First-principles data

interstitial hydrogen near the interface between amorphous Al<sub>2</sub>O<sub>3</sub> and the underlying amorphous SiO<sub>2</sub>, 4.3 Å from interface 2 in a-SiO<sub>2</sub>, bonded to 1 O for q = +1 and to 1 Si for q = -1, E<sub>F</sub> at the VBM of a-Al<sub>2</sub>O<sub>3</sub>, relative to H<sub>2</sub> molecules by r²SCAN (remark: one site in one model; not checked against measurements) → defect formation energy in charge state -1 4.62 eV
AlN, Al-site Si paired with a N interstitial, charge +1, spin 1/2, about Cs symmetry, nucleus: Al with 5 N at 1.85 to 2.20 Å, 2.2 Å from the atom with the most spin, mean of 2 alike by DD-PBE0 on HSE06 geometries → e²qQ/h of ²⁷Al 12.3 MHz, Voronoi atomic spin population ρ 0.018 electrons
amorphous InGaZnO_x (In/Ga/Zn molar ratio 3/2/1), O atom (bonded to 1 In and 2 Ga; 3.18 Å from the defect) at an O vacancy (charge 0; the missing O was bonded to 4 In; nearest metals In at 1.7 Å, In at 2.1 Å, In at 2.1 Å, In at 2.3 Å and Ga at 3.3 Å) by r²SCAN (remark: not checked against measurements; a learned potential made the glass; with the core hole its sign may differ) → initial-state O 1s core-level shift (CLS) from the mean O binding energy in the defect-free film 0.44 eV, O 1s BE shift (initial state only, same atom, defective minus pristine) -0.06 eV
bixbyite In<sub>2</sub>O<sub>3</sub> [Ia-3, #206], In-site Ti paired with In-site Zn, q = +1, S = 1/2, 6-fold and 6-fold coordinated In sites with mean O–In distances of 2.19 and 2.19 Å, approximate C1 symmetry by DD-PBE0 on HSE06 geometries (remark: a lower, rearranged state exists) → sum of In atomic spin populations -0.02 electrons, sum of O atomic spin populations 1.02 electrons, sum of Ti atomic spin populations 0.00 electrons, sum of Zn atomic spin populations 0.00 electrons
quartz (SiO<sub>2</sub>) [P3<sub>2</sub>21, #154], Si-site P paired with Si-site Sn, net magnetization 0 μB (q = +1), 1 μB (q = 0) by HISS (remark: other motions may carry the capture; one vibration describes it poorly; such barriers missed their lab check, and real ones can be far lower) → E<sub>b</sub> (Marcus), electron capture, q = +1 0.14 eV
wet-chemical Si-Ge bond oxidation in SiGe (SiH(GeH<sub>3</sub>)(OH)-GeH<sub>3</sub> cluster) by aqueous H<sub>2</sub>O<sub>2</sub> containing HCl, stepwise oxidation mechanism, with 3 additional explicit waters, etchant as a preformed complex at 1 M by PBE0-D3(BJ)/SMD//B3LYP-D4 (remark: this method missed its lab check; the change with temperature is unreliable; ωB97M-V's barriers for Ge and SiGe are far above those from measured etch rates) → lg(k/s⁻¹) per bond from Eyring theory at 80 °C and c(preassociated etchant) = 1 mol/L -0.7
gas-phase formation of MoO<sub>2</sub>F<sub>2</sub> and HBr from MoO<sub>2</sub>BrF and HF by protonolysis by transition-state theory with Eckart tunneling on ωB97M-V//ωB97X-D3(BJ) (remark: this method missed its lab check on rates) → log₁₀ reaction probability per collision (100 °C, high-pressure limit) -10.1, log₁₀ reaction probability per collision (200 °C, high-pressure limit) -8.8, log₁₀ reaction probability per collision (300 °C, high-pressure limit) -8.0, log₁₀ reaction probability per collision (400 °C, high-pressure limit) -7.4
Co(CO)<sub>3</sub>(NO)* → Co(CO)<sub>3</sub>* + NO* on H-precovered (4.4 nm⁻²) Al/Co-terminated CoAl(110), periodic surface cell of 0.91 square nanometres by harmonic transition-state theory on optB88-vdW//rev-vdW-DF2 (remark: the same calculation in rev-vdW-DF2 missed its lab check on clean surfaces' barriers; the program warned about an electronic state; may be too fast, as any rise to the separated fragments isn't counted) → log10(k<sub>1</sub>/s⁻¹), forward step, T = 200 °C 4.8, log10(k<sub>1</sub>/s⁻¹), forward step, T = 300 °C 6.3, log10(k<sub>1</sub>/s⁻¹), forward step, T = 400 °C 7.4, log10(reaction probability per collision from the gas) at 300 °C, site blocking by the layer ignored 0.0